Compound	Symmetry	System	Theory	Remark	Specific surface energy [J/m²]
B2 NiMn	Pm-3m	(110)-oriented surface, 4.1 Å thick layer	MACE-MPA-0 (machine-learned potential)	-	1.54
L12-ordered CoPd3	-	(111)-oriented surface, 8.9 Å thick layer	AM05	doubtful: it includes the strain energy of another functional's geometry	1.79
WMo2	I4/mmm	(110)-oriented surface, 4.4 Å thick layer	SevenNet-l3i5 (machine-learned potential)	-	2.52
L10 CoNi	-	(110)-oriented surface, 5.1 Å thick layer	MEAM (force field)	-	1.98
D022 VNi3	-	(100)-oriented surface, 5.2 Å thick layer	PET-OMat-S (machine-learned potential)	-	2.73
ilmenite-type ZnGeO3	R-3	(11-20) surface, 7.5 Å film	PET-MAD-S 1.6 (machine-learned potential)	-	1.32
scheelite-type AgReO4	-	(001)-oriented surface, 11.3 Å thick layer	PBEsol	-	0.22
MgZn2Se3	Imm2	(010)-oriented surface, 6.1 Å thick layer	MACE-MPA-0 (machine-learned potential)	-	0.32
WTiO4	Cmmm	(010) surface, 6.9 Å film	LDA	doubtful: it includes the strain energy of another functional's geometry	1.07
rock-salt ZrN	Fm-3m	(001) surface, 15.9 Å film	optB88-vdW	doubtful: it includes the strain energy of another functional's geometry	1.75
pyrite-type NiS2	Pa-3	(001) surface, 11.0 Å film	MACE-MPA-0 (machine-learned potential)	-	0.21
L11 NiCu	R-3m	(11-20) surface, 3.8 Å film	EAM (force field)	-	2.88